First-principles data

r2SCAN gives monoclinic Ag<sub>2</sub>TeO<sub>3</sub> in #14 a vibrational frequency with the highest IR intensity of 600 cm^-1, an intensity of the strongest IR band of 898 km/mol, a total intensity of the IR-active modes of 2914 km/mol and a highest longitudinal-optic (LO) polar mode frequency of 699 cm^-1.